{"formula": "PtSSe", "sg": "P3m1", "case": "sheet, 2 layers", "xc": "rev-vdW-DF2", "remark": "doubtful", "E_vac − E_VBM [eV]": 4.93}
{"formula": "Hf2ZrSe4Te2", "sg": "C2/m", "case": "sheet, 1 layer", "xc": "PBE+D3(BJ)", "remark": "doubtful", "near-Fermi-level density of states (DOS, window half-width ≈ 0.2 eV) [states/eV per atom]": 0.154}
{"formula": "monoclinic AgIn", "sg": "#12", "case": "(1 0 0) surface plane, 7.2 Å film", "xc": "PBE", "work function φ [eV]": 4.14}
{"formula": "tetragonal Pb₂HfTiO₆", "sg": "#107", "xc": "PBE", "density [g/cm^3]": 8.936, "mean distance to the closest neighbouring atom [Å]": 2.068, "lattice parameter a [Å]": 5.709, "unit-cell parameter c [Å]": 8.401, "mean shortest distance from Ti to any other atom [Å]": 1.834, "mean shortest distance from Hf to any other atom [Å]": 1.948}
{"formula": "trigonal ordered In₀.₅Ga₀.₅Sb", "sg": "#156", "case": "(11-20) surface plane, 4.5 Å film", "xc": "PBEsol", "E_vac − E_VBM [eV]": 5.07}
{"formula": "rhombohedral Sb₂Se₂Te", "sg": "#160", "case": "sheet, 2 layers", "xc": "PBE+D3(BJ)", "remark": "doubtful", "E_vac − E_VBM [eV]": 4.56}
{"formula": "cubic Fe₆PtNi", "sg": "#225", "case": "neutral antisite Fe on the Ni sublattice, 32-atom cell", "xc": "r2SCAN", "near-Fermi-level density of states (DOS, window half-width ≈ 0.4 eV) [states/eV per atom]": 0.880, "spin polarisation near the Fermi level [%]": -70.57, "total spin moment per cell [μB]": 75.49, "maximum local spin moment [μB]": 2.963}
{"formula": "hexagonal W₂MoC₃", "sg": "#187", "case": "P substitutional on C (next to 6 W), 1 in 12", "xc": "r2SCAN", "near-Fermi-level density of states (DOS, window half-width ≈ 0.4 eV) [states/eV per atom]": 0.154}
{"formula": "K3AgH2N2", "sg": "R3m", "xc": "SevenNet-0 (machine-learned potential)", "formation energy [eV atom⁻¹]": 0.08}
{"formula": "Ge7Si", "sg": "Amm2", "case": "Sb substituting for Si, 1 in 4", "xc": "PBEsol", "lattice parameter a [Å]": 4.085, "cell parameter along the b axis [Å]": 8.026, "unit-cell parameter c [Å]": 11.29, "average distance from the impurity site to the 4 nearest atoms [Å]": 2.651, "ΔV_atom/V_atom [%]": 2.509}
{"formula": "orthorhombic ordered Ge₀.₅Si₀.₅O₂", "sg": "#20", "case": "Ga substitutional on Ge, 1 in 4", "xc": "WC", "total spin moment per cell [μB]": 0.999, "maximum local spin moment [μB]": 0.102}
{"formula": "BaNCSCl", "sg": "P21/m", "case": "(010) surface, 4.6 Å film", "xc": "PBE0@PBE", "calculated minimum direct band gap [eV]": 6.094}
{"formula": "trigonal ZrSSe", "sg": "#156", "case": "sheet, 2 layers", "xc": "HSE06@PBE", "calculated minimum direct band gap [eV]": 2.256}
{"formula": "monoclinic ordered Mg₀.₅Zn₀.₅O", "sg": "#6", "xc": "r2SCAN", "average distance from Zn to its 4 nearest neighbors [Å]": 1.981}
{"formula": "orthorhombic InGa₂PAs₂", "sg": "#44", "case": "neutral antisite Ga on the P sublattice, 30-atom cell, from the pure elements", "xc": "PBEsol", "formation energy E_f [eV]": 2.03}
{"formula": "Pt2Mo-type VNi₂", "sg": "#71", "case": "(0 1 0) surface plane, 8.8 Å film", "xc": "r2SCAN", "near-Fermi-level density of states (DOS, window half-width ≈ 0.2 eV) [states/eV per atom]": 1.177}